titania(B) (space group C2/m, no. 12), (001) in-plane biaxial strain of -2%; GGA-PBE; theoretical smallest direct gap: 3.093 eV [expt.: unstrained TiO2 (anatase, I41/amd): smallest direct gap 3.5 eV]
AlN (aluminum nitride) (space group P63/mmc, no. 194), initially NiAs-type; GW (G0W0 from PBE); theoretical VBM–CBM gap: 6.24 eV [expt.: AlN (hexagonal): band gap 6.2 eV (300 K, direct)]